Calculated properties

formula, symmetry, functional, bulk modulus [GPa]
TiCrNi₃Si, "R3m, #160", DFT-r2SCAN, 192
LaCeTeF₄, "P6₃mc, #186", r2SCAN+U, 93
LiAg2AlF6, Fm-3m, DFT-r2SCAN, 79
Ni₉Al₂O₁₂, "C2/m, #12", r2SCAN+U, 198
B2 LuRh, -, DFT-PBE, 123
AlSbO₄ (aluminum antimonate), "P4̄2₁m, #113", DFT-r2SCAN, 221
KB₅C, "I4/mmm, #139", DFT-r2SCAN, 155
BeMnAl₂O₆, "Pmn2₁, #31", r2SCAN+U, 217